Calculated properties

When NiAs-type BaO [P63/mmc] (-0.5% biaxial strain in the (0001) plane) is calculated with MACE-MPA-0 (machine-learned potential), the atomic volume is 21.5 Å3/atom.